Computed values

## Y7Pd2S2 (Imm2), (010) surface, 14.9 Å film
GGA-PBEsol results
surface energy: 1.50 J/m²

## YIrZn (Cmcm), (100) surface, 6.2 Å film
DFT-LDA results
remark: doubtful: it includes the strain energy of another functional's geometry
surface energy: 1.93 J/m²